When magnesium-site lithium (next to 2 Ca and 10 Mg) in CaMg$_{14}$Hf intermetallic in P$\bar{6}$m2 (1 of 28 replaced) is calculated with optPBE-vdW (remark: doubtful: it includes the strain energy of another functional's geometry), the substitutional energy is 0.0 eV.
When cobalt-site iron in CoCuF$_{6}$ (cobalt copper fluoride) in R$\bar{3}$ (1 of 4 replaced) is calculated with r2SCAN meta-GGA (remark: doubtful: the reference from which the result counts may be unsound), the substitutional energy is -2.8 eV.